{"formula": "2H-MoS2", "sg": "P63/mmc", "case": "Re on Mo's site next to a vacancy of Mo, 2H polytype, at the measured lattice, charge -1", "xc": "r2SCAN meta-GGA", "remark": "such values missed their lab check, which had only other elements", "initial-state Mo 3d core-level binding-energy shift relative to the perfect crystal (single atom 4.1 Å from the defect center, lower value of the 2 inequivalent sites at that distance) [eV]": -0.33, "initial-state chemical shift of the molybdenum 3d binding energy, referenced to the perfect lattice, for the atom with the higher value of 2 distinct kinds lying 4.1 Å from the centre of the defect [eV]": -0.21, "initial-state Mo 3d core-level shift ΔEB with respect to the perfect crystal for the atom at 4.2 Å from the defect centre [eV]": -0.24, "initial-state Mo 3d core-level shift ΔEB with respect to the perfect crystal for the atom at 4.3 Å from the defect centre [eV]": -0.66, "initial-state Mo 3d core-level shift ΔEB with respect to the perfect crystal for the atom at 4.7 Å from the defect centre [eV]": -0.25, "initial-state Mo 3d core-level shift ΔEB with respect to the perfect crystal for the atom at 4.8 Å from the defect centre [eV]": -0.34}